1. amorphous HfO2 with 6.7 OH per nm², reaction [C2H5O]* + Hf(NEtMe)4 → NEtMe* + [C2H5O]Hf(NEtMe)3 (Hf(NEtMe)4 = tetrakis(ethylmethylamido)hafnium) at a full inhibitor layer of ethanol (bound by EtOH + OH* → C2H5O* + H2O; 5.9 per nm²), less one molecule per cell,, 1.19 nm² cell: HSE06-D3(BJ)//r²SCAN+rVV10 (remark: not checked against measurements; one patch of a glass that a learned potential made) reaction energy from the separated reactants to the adsorbed products -0.59 eV
2. α-cristobalite SiO2(101) with 4.9 single silanols per nm², reaction O-[C3H9Si]* + MoCl5 → O-MoCl4* + [C3H9Si]Cl at a full inhibitor layer of (dimethylamino)trimethylsilane (bound by SiMe3(NMe2) + H* → SiC3H9* + C2H7N; 2.5 per nm²), 1.63 nm² cell: rev-vdW-DF2//r²SCAN+rVV10 (remark: not checked against measurements; a higher saddle may lie on the way) apparent barrier (transition state vs. separated reactants) 2.77 eV, activation energy from the adsorbed state 3.20 eV
3. bare TiN(100), reaction [C2H6N]* + Mo(cht)(CO)3 → [C2H6N]Mo(cht)(CO)2* + CO (Mo(cht)(CO)3 = tricarbonyl(cycloheptatriene)molybdenum) at a full inhibitor layer of bis(dimethylamino)dimethylsilane (bound by SiMe2(NMe2)2 → SiC4H12N* + C2H6N*; 1.1 per nm²), less one molecule per cell,, 1.78 nm² cell: r²SCAN+rVV10 (remark: not checked against measurements; a spectator ligand has slipped on or left its metal; an unconfirmed saddle; other bonds change too) apparent barrier (transition state vs. separated reactants) 0.77 eV, activation energy from the adsorbed state 2.94 eV